Computed values

rev-vdW-DF2 run on interstitially dissolved subsurface O in TiN(100), 1.4 O atoms/nm², most stable site 2.15 to 4.3 Å deep finished: vibrational frequency of O in the fixed host (lowest of three modes) = 627 cm⁻¹, vibrational frequency of O in the fixed host (middle of three modes) = 684 cm⁻¹, vibrational frequency of O in the fixed host (highest of three modes) = 703 cm⁻¹
rev-vdW-DF2 run on interstitial O atom beneath the Mo3Si(110) surface with Si termination, the most weakly bound atom of an adsorbed layer of 10.3 O atoms/nm² (7 per cell), with the others left on the surface, most stable site 2.15 to 4.3 Å deep finished: vibrational frequency of O in the fixed host (lowest of three modes) = 277 cm⁻¹, vibrational frequency of O in the fixed host (middle of three modes) = 571 cm⁻¹, vibrational frequency of O in the fixed host (highest of three modes) = 642 cm⁻¹
rev-vdW-DF2 run on subsurface interstitial O under the Si/Ti-terminated Ti5Si3(0001) surface, the most weakly bound atom of an adsorbed layer of 10.4 O atoms/nm² (5 per cell), with the others left on the surface, most stable site 2.15 to 4.3 Å deep finished: vibrational frequency of O in the fixed host (lowest of three modes) = 380 cm⁻¹, vibrational frequency of O in the fixed host (middle of three modes) = 399 cm⁻¹, vibrational frequency of O in the fixed host (highest of three modes) = 402 cm⁻¹
rev-vdW-DF2 run on transition state of oxygen in-diffusion at the silicon-terminated IrSi(011) surface, axes b < a < c, the most weakly bound atom of an adsorbed layer of 10.2 O atoms/nm² (8 per cell), with the others left on the surface, between its most stable site on the surface and that up to 2.15 Å deep (remark: the layer reconstructs the surface, and other reconstructions may be lower; a whole plane shifted sideways, so it may depend on the slab's size; the highest saddle may be that of a move along the surface; the saddle leads to a state with a displaced host atom) finished: vibrational frequency of O in the fixed host (lower of two modes across the path) = 397 cm⁻¹, vibrational frequency of O in the fixed host (higher of two modes across the path) = 662 cm⁻¹
r²SCAN run on single O atom inserted into amorphous NbN, in one cell, at the highest saddle of the easiest endless path, with nearby atoms Nb 2.09, Nb 2.13, Nb 2.21, Nb 2.29, Nb 2.36 Å away (remark: a learned potential made the glass; no mode is imaginary here, as the unstable one also moves the host) finished: vibrational frequency of O in the fixed host (lowest of three modes) = 198 cm⁻¹, vibrational frequency of O in the fixed host (middle of three modes) = 436 cm⁻¹, vibrational frequency of O in the fixed host (highest of three modes) = 564 cm⁻¹
rev-vdW-DF2 run on subsurface interstitial O under the Pt(111) surface, the most weakly bound atom of an adsorbed layer of 10.6 O atoms/nm² (5 per cell), with the others left on the surface, most stable site up to 2.15 Å deep (remark: the layer reconstructs the surface, and other reconstructions may be lower) finished: vibrational frequency of O in the fixed host (lowest of three modes) = 387 cm⁻¹, vibrational frequency of O in the fixed host (middle of three modes) = 485 cm⁻¹, vibrational frequency of O in the fixed host (highest of three modes) = 555 cm⁻¹
r²SCAN run on an extra O atom in amorphous Cu50Ta50, in one cell, at the highest saddle of the easiest endless path, with nearby atoms Ta 2.00, Ta 2.01, Ta 2.04, Ta 2.13 Å away (remark: a learned potential made the glass; no mode is imaginary here, as the unstable one also moves the host) finished: vibrational frequency of O in the fixed host (lowest of three modes) = 269 cm⁻¹, vibrational frequency of O in the fixed host (middle of three modes) = 493 cm⁻¹, vibrational frequency of O in the fixed host (highest of three modes) = 586 cm⁻¹
rev-vdW-DF2 run on subsurface interstitial O under the Ru(0001) surface, the most weakly bound atom of an adsorbed layer of 10.5 O atoms/nm² (6 per cell), with the others left on the surface, most stable site 2.15 to 4.3 Å deep finished: vibrational frequency of O in the fixed host (lowest of three modes) = 598 cm⁻¹, vibrational frequency of O in the fixed host (middle of three modes) = 601 cm⁻¹, vibrational frequency of O in the fixed host (highest of three modes) = 727 cm⁻¹